According to PBEsol on HSE06 geometries, interstitial Ta in alpha-Al2O3 [R-3c] (charge -1, spin 1, about C1 symmetry, nucleus: Ta with 5 O at 2.14 to 2.23 Å and 2 Al at 2.34 Å, part of the defect and with the most spin) (remark: transition-metal guests' couplings missed their lab check; this charge is never the stable one; the ground state is unsure; much of the isotropic part may be the PAW potential's error; the PAW potential made test molecules' isotropic parts too large; the orbital term is left out, and may be large; the isotropic part lacks core polarization) has a Fermi contact term of the ¹⁸¹Ta hyperfine coupling of -111 MHz.